{"formula": "MgCdO2", "sg": "Pna21", "xc": "r2SCAN", "formation enthalpy [eV/atom]": -2.04}
{"formula": "cadmium zinc tantalum oxide Cd2Zn2Ta2O9", "sg": "P-3c1", "xc": "r2SCAN", "formation enthalpy [eV/atom]": -2.23}
{"formula": "indium gallium telluride InGaTe3", "sg": "Cc", "xc": "HSE06", "formation enthalpy [eV/atom]": -0.43}
{"formula": "zirconium disulfide", "sg": "P2_1/m", "xc": "r2SCAN+rVV10", "formation enthalpy [eV/atom]": -1.48, "experiment": "ZrS2 (P-3m1): formation enthalpy = -135.3 kcal/mol (298 K)"}
{"formula": "BiInF8", "sg": "I4/m", "xc": "HSE06+D3", "formation enthalpy [eV/atom]": -1.99}
{"formula": "yttrium rhodium selenide Y4RhSe3", "sg": "I-43m", "xc": "r2SCAN", "formation enthalpy [eV/atom]": -1.77}
{"formula": "indium tin bismuth telluride In4SnBi2Te", "sg": "P-42m", "xc": "r2SCAN+rVV10", "formation enthalpy [eV/atom]": -0.11}
{"formula": "potassium zinc hydride KZnH3", "sg": "P2_12_12_1", "xc": "r2SCAN", "formation enthalpy [eV/atom]": -0.24}
{"formula": "radium mercury selenide Ra9Hg2Se9", "sg": "I4/mmm", "xc": "r2SCAN+rVV10", "formation enthalpy [eV/atom]": -1.99}
{"formula": "scandium telluride ScTe3", "sg": "P2_1/m", "xc": "r2SCAN+D4", "formation enthalpy [eV/atom]": -0.80}
{"formula": "Ba-Pd-Al compound BaPdAl", "sg": "P2_13", "xc": "r2SCAN", "formation enthalpy [eV/atom]": -0.64}
{"formula": "CdSb2O6", "sg": "P-31m", "xc": "r2SCAN+rVV10", "formation enthalpy [eV/atom]": -1.60}